Calculated properties

IrNi2Y2 in C2/c was studied in DFT (r2SCAN), where its ħω_p equals 2.38 eV, its Fermi-surface rms average of v_F equals 2.49 ×10⁵ m/s, its ρ·λ equals 23.5 ×10⁻¹⁶ Ω m², its smallest intraband plasma frequency equals 2.04 eV, its ω_p,max equals 2.75 eV and its ρλ product along the best axis equals 19.4 ×10⁻¹⁶ Ω m².
Within r2SCAN+U, FeO6Rh2 in P-31m is found to have an average Bader volume per Fe atom of 7.8 Å^3, an average Bader volume per Rh atom of 10.2 Å^3 and an average Bader volume per O atom of 10.8 Å^3.
Within DFT (r2SCAN), Cm2O2(SO4) in C2/c is found to have an n-type DOS effective mass of 4.6 mₑ, a conduction band effective density of states N_c at 300 K of 2.4e+20 cm^-3, an energy separation to the next conduction band of the same spin of 0.03 eV, a hole effective mass of 4.1 mₑ, an effective hole mass for density of states calculations of 6.6 mₑ and a VB effective density of states at 300 K of 4.2e+20 cm^-3.
Within r2SCAN+rVV10, Np2PuS6Tl2 in C2/m is found to have a net magnetic moment μ of 0.00 μ_B/atom.